Simulation summary

| compound | space group | system | method | remark | result | expt. |
|---|---|---|---|---|---|---|
| K2C2O4·H2O | C2/c, No. 15 | - | r2SCAN+rVV10 | - | atomic volume 12.2 A^3/atom | - |
| LiMg3Pt2Ga2 | P3m1 | - | DFT (r2SCAN) | - | formation enthalpy -0.70 eV atom⁻¹ | - |
| gadolinium gallium oxide (Gd3GaO6) | Cmc2_1, No. 36 | - | hybrid DFT (HSE06) | - | calculated VBM–CBM gap 5.28 eV | - |
| rock-salt RbF | Fm-3m | - | DD-r2SCANH with spin-orbit coupling | - | DD-r2SCANH minimum direct gap minus fundamental gap 0.20 eV | - |
| Hf (hafnium) | Cm, No. 8 | - | DFT (r2SCAN) | - | ρ 13.22 g cm⁻³; cohesive energy 6.33 eV atom⁻¹; DOS at EF 0.716 per eV per atom | Hf (P63/mmc): density = 13.36 g/cm³ (298 K, theoretical (fully dense)), cohesive energy = 619 kJ/mol (atomisation enthalpy) |
| CsAuTlIn3 intermetallic | P4/nmm, No. 129 | - | r2SCAN+rVV10 | - | bulk modulus K 24 GPa | - |
| Ag14BiIn7Ga6O28 | P-3 | - | r2SCANh | - | formation enthalpy -1.24 eV atom⁻¹ | - |
| Mg8MoCd7AlSn15As32 | P-4, No. 81 | - | r2SCAN+rVV10 | - | formation enthalpy -0.27 eV atom⁻¹ | - |
| Ga2MoO6 | Pbcn | - | DFT (r2SCAN) | - | formation enthalpy -2.03 eV atom⁻¹ | - |
| tantalum niobium indium selenide (Ta8Nb8InSe7) | P4mm, No. 99 | - | r2SCAN+rVV10 | - | ρ 10.63 g cm⁻³; E_compound − E_competing phases 18 meV per atom; cohesive energy 6.47 eV atom⁻¹; DOS at EF 0.46 per eV per atom | - |
| strontium copper iron oxide (Sr4CuFe3O12) | Im-3m, No. 229 | point defect v_{O}⁰ | DFT (r2SCAN) | - | vacancy-induced Δμ_tot 1.91 μ_B | - |
| cobalt aluminum oxide (CoAl3O6) | P2, No. 3 | - | DFT (r2SCAN) | - | bulk modulus K 260 GPa | - |
| mercury beryllium oxide (HgBeO2) | P2_1, No. 4 | - | DD-r2SCANH with spin-orbit coupling | - | calculated VBM–CBM gap 3.06 eV | - |
| TiWMn2Fe2Si2 | I-42d, No. 122 | - | DFT (r2SCAN) | - | calculated VBM–CBM gap 0.00 eV | - |
| magnesium tin fluoride (MgSnF4) | C2, No. 5 | - | r2SCAN+rVV10 | - | atomic volume 13.7 A^3/atom | - |
| B20-type manganese monogermanide | - | - | DFT (r2SCAN) | - | atomic volume 14.4 A^3/atom | - |
| CuAlSi2TeS5 | P2, No. 3 | - | hybrid DFT (HSE06) | - | calculated Eg^dir 2.32 eV; calculated SOC-corrected band gap 2.31 eV | - |
| Zr24O7N20 | P-31m, No. 162 | - | DFT (r2SCAN) | - | E_compound − E_competing phases 84 meV per atom; DOS at EF 0.31 per eV per atom | - |
| calcium lanthanum vanadium oxide (Ca4LaV3O13) | P2_1/m, No. 11 | - | r2SCAN+U | - | ρ 3.76 g cm⁻³; E_compound − E_competing phases -14 meV per atom | - |
| VW4MnZn6Al12 | Pm, No. 6 | - | r2SCAN+rVV10 | - | atomic volume 14.4 A^3/atom | - |
| scandium germanide (Sc5Ge3) | P6_3/mcm, No. 193 | - | DFT (r2SCAN) | - | bulk modulus K 91 GPa | - |
| indium tungsten nitride (In3W4N6) | P-6m2, No. 187 | - | r2SCAN+rVV10 | - | bulk modulus K 207 GPa | - |
| AgWO3 | Pm-3m | - | DFT (r2SCAN) | - | bulk modulus K 245 GPa | - |
| CsMg4B3N6 | C2/m, No. 12 | - | DFT (r2SCAN) | with most of the surface rearranged | elongation of the equilibrium crystal habit 1.42; flatness of the equilibrium crystal shape 1.39; percentage of total facet area from the dominant form in the equilibrium morphology 32 %; surface energy weighted by Wulff facet area fractions 0.58 J/m^2; E_f of a 5 nm nanoparticle -0.912 eV atom⁻¹; ECS sphericity 0.89 | - |
| calcium cadmium oxide (CaCdO2) | Fd-3m, No. 227 | (100) slab | DFT (r2SCAN) | - | VBM depth below vacuum 4.63 eV | - |
| strontium tungsten nitride (Sr3WN4) | Pmn2_1, No. 31 | (010) slab | DFT (r2SCAN) | - | E_surf 0.75 J/m^2 | - |
| As2P2S7 | P2_1/c, No. 14 | - | hybrid DFT (HSE06) | - | calculated Eg^dir 3.40 eV; calculated SOC-corrected band gap 3.27 eV | - |
| cesium copper thorium sulfide (Cs2Cu2ThS4) | Pbam, No. 55 | (210) slab | DFT (r2SCAN) | may be polar | E_surf 0.28 J/m^2 | - |
| double perovskite Ba2ScTaO6 | Fm-3m, No. 225 | (211) slab | DFT (r2SCAN) | - | E_surf 1.46 J/m^2 | - |
| ZrZnGa2 intermetallic | P4_2/mmc, No. 131 | - | DFT (r2SCAN) | - | formation enthalpy -0.53 eV atom⁻¹ | - |
| La2NS | I4/mcm, No. 140 | (110) slab | DFT (r2SCAN) | - | E_surf 0.12 J/m^2 | - |
| ZrPtAu2 intermetallic | Pmmn, No. 59 | (100) slab | DFT (r2SCAN) | - | WF 4.68 eV | - |